Calculated properties

Task: estimate the PET-OMat-S (machine-learned potential) result for monoclinic Co3 Nb2 Pd1 (No. 5) (remark: doubtful: the cell and its end members may not have kept one structure).
Answer: excess enthalpy over a mechanical mixture of Immm NbPd2 and Immm NbCo2 58.79 meV atom⁻¹

Task: estimate the RPA@PBEsol result for monoclinic Co1 Nb2 Pd3 (No. 5) (remark: doubtful: it includes the strain energy of another functional's geometry).
Answer: excess enthalpy over a mechanical mixture of Immm NbPd2 and Immm NbCo2 27.88 meV atom⁻¹